Simulation summary

Task: estimate the DFT-r2SCAN result for BaN2 (I4/mmm).
Answer: net moment 0.00 μB per atom

Task: estimate the DFT-r2SCAN result for SrTiN2 (P21/c).
Answer: net moment 0.00 μB per atom

Q: What does r²SCAN+U give for F₈NiV (#12)?
A: The net moment is 0.00 μB per atom.

Task: estimate the DFT-r2SCAN result for Cu₂LaO₆Sr (#123).
Answer: net moment 0.00 μB per atom

Task: estimate the r²SCAN+rVV10 result for Ra2MgCl6 (P21/c).
Answer: net moment 0.00 μB per atom

Q: What does DFT-r2SCAN give for LaPd3Ge2 (P6/mmm)?
A: The net moment is 0.00 μB per atom.

Q: What does r²SCAN+U+rVV10 give for CoO₄V (#13)?
A: The net moment is 0.00 μB per atom.

Task: estimate the DFT-r2SCAN result for NiAs-type IrSn.
Answer: net moment 0.00 μB per atom

Q: What does DFT-PBE give for F₄Fe (#109)?
A: The net moment is 0.00 μB per atom.

Q: What does DFT-r2SCAN give for LiMn₂O₆Sb (#149)?
A: The net moment is 0.20 μB per atom.

Task: estimate the rev-vdW-DF2 result for AsF₅ (#194).
Answer: net moment 0.00 μB per atom

Q: What does r²SCAN+U give for Be₂I₆Mn (#72)?
A: The net moment is 0.00 μB per atom.

Task: estimate the rev-vdW-DF2 result for BaBr₆Ge (#148).
Answer: net moment 0.00 μB per atom

Q: What does r²SCAN+rVV10 give for TaPb7S2 (P-3m1)?
A: The net moment is 0.00 μB per atom.

Task: estimate the DFT-HSE06 result for Sr2CuTaO6 (I4/m).
Answer: net moment 0.00 μB per atom

Task: estimate the vdW-DF-cx result for B2 BrTl.
Answer: net moment 0.00 μB per atom

Task: estimate the DFT-r2SCAN result for RbMnCoH6 (Imma).
Answer: net moment 0.56 μB per atom

Task: estimate the DFT-r2SCAN result for Cu₂O₅P (#12).
Answer: net moment 0.00 μB per atom

Q: What does r²SCAN+rVV10 give for InKS₂ (#122)?
A: The net moment is 0.00 μB per atom.

Task: estimate the DFT-r2SCAN result for AlReSi (#107).
Answer: net moment 0.00 μB per atom

Q: What does r²SCAN+rVV10 give for Cu₂Te₄TiZn (#121)?
A: The net moment is 0.00 μB per atom.

Q: What does DFT-PBE give for AuNaPd₂Sb (#129)?
A: The net moment is 0.00 μB per atom.

Task: estimate the DFT-PBE result for AlCaCsF₆ (#216).
Answer: net moment 0.00 μB per atom

Task: estimate the DFT-PBE result for AgAl₂SiSr (#107).
Answer: net moment 0.00 μB per atom

Task: estimate the r²SCAN+rVV10 result for ORb₂ (#14).
Answer: net moment 0.00 μB per atom

Task: estimate the DFT-PBE result for O₄RbVZn (#173).
Answer: net moment 0.00 μB per atom

Task: estimate the r²SCAN+rVV10 result for LiScSe₂ (#6).
Answer: net moment 0.00 μB per atom

Task: estimate the DFT-PBE result for CTa₂W (#164).
Answer: net moment 0.00 μB per atom

Task: estimate the DFT-r2SCAN result for BCW₃ (#63).
Answer: net moment 0.00 μB per atom

Q: What does r²SCAN+D4 give for C₄Cl₃N₃O₂ (#12)?
A: The net moment is 0.00 μB per atom.

Q: What does DFT-PBE give for BeSiTh (#194)?
A: The net moment is 0.00 μB per atom.

Q: What does r²SCAN+rVV10 give for B₂SSe (#160)?
A: The net moment is 0.00 μB per atom.